## AlVNb2O8 (Cm), AFM stacking of FM (110) layers
DFT-PBEsol results
largest local magnetic moment (spin contribution): 1.559 μB
energy relative to the ferromagnetically initialized configuration: 33.03 meV per V atom